Calculated properties

Task: estimate the r²SCAN result for HfPt6Al [Amm2].
Answer: density of states within about 0.4 eV of the Fermi level 0.448 states/eV per atom

Task: estimate the PET-OMat-S (machine-learned potential) result for Rh7Sn [Fm-3m].
Answer: lowest optical phonon at the zone centre (negative if imaginary) 97.02 cm⁻¹

Q: What does GFN1-xTB (tight binding) give for Pd2Cu13 [P-1]?
A: The volume is 14 Å³/atom.

Q: What does SevenNet-0 (machine-learned potential) give for InAl4NAs4 [Imm2]?
A: The formation energy is -0.4 eV/atom.

Task: estimate the PBEsol result for NiAuIn4 [P4/mmm].
Answer: reflectance at 589 nm 62.78 %, refractive index at 589 nm 3.387, extinction coefficient at 589 nm 4.142, refractive index at 193 nm 0.761 and extinction coefficient at 193 nm 1.756

Task: estimate the PBEsol result for Co2Ni2Cu3 [Imm2] (at 4 GPa).
Answer: magnetic moment 0.6 μB/atom

Task: estimate the HSE06 result for SrCu2O3 [Cmmm].
Answer: calculated band gap 0.0 eV

Task: estimate the PET-OMat-S (machine-learned potential) result for Sn2CdZnSe4 [I-42m] (remark: without LO-TO splitting).
Answer: highest zone-center phonon 163 cm-1

Task: estimate the r²SCAN+D3(BJ) result for HfZrSe2Te2 [C2/m].
Answer: lowest optical phonon at the zone centre (negative if imaginary) 60.19 cm⁻¹

Q: What does PBEsol give for HgN2 [C2/m] (at 1 GPa)?
A: The volume is 21 Å³/atom.

Task: estimate the HSE06 result for Ru2NiPtSi2 [P4/mmm].
Answer: elastic constant C33 386.1 GPa, elastic constant C44 99.05 GPa, Poisson's ratio (Hill average) 0.319, longitudinal speed of sound in a polycrystal 5.754 km/s, transverse speed of sound in a polycrystal 2.966 km/s and elastic Debye temperature 424.8 K

Task: estimate the PET-OMat-S (machine-learned potential) result for MnFe3C4 [Pmm2].
Answer: volume 8 Å³/atom